Calculated properties

We ran r2SCAN on Na3Li [Immm] and found that its atomic volume is 33.5 Å^3/atom.